According to scalar-relativistic LDA, an isolated pair of neutral Fe and Ta atoms (lowest electronic state found, relative to the separate atoms) (remark: not checked against measurements; lacks spin-orbit coupling, which matters here) has a pair interaction energy at an interatomic distance of 1 Å of 115.8 eV, a pair interaction energy at an interatomic distance of 1.1 Å of 64.52 eV, a pair interaction energy at an interatomic distance of 1.2 Å of 34.17 eV, a pair interaction energy at an interatomic distance of 1.3 Å of 16.03 eV, a pair interaction energy at an interatomic distance of 1.4 Å of 5.481 eV and a pair interaction energy at an interatomic distance of 1.5 Å of -0.458 eV. According to scalar-relativistic r²SCAN, a single gas-phase pair of neutral Mg and Sr atoms (lowest electronic state found, relative to the separate atoms) (remark: not checked against measurements) has a pair interaction energy at an interatomic distance of 3 Å of 0.484 eV, a pair interaction energy at an interatomic distance of 3.25 Å of 0.118 eV, a pair interaction energy at an interatomic distance of 3.5 Å of -0.067 eV and a pair interaction energy at an interatomic distance of 3.75 Å of -0.147 eV.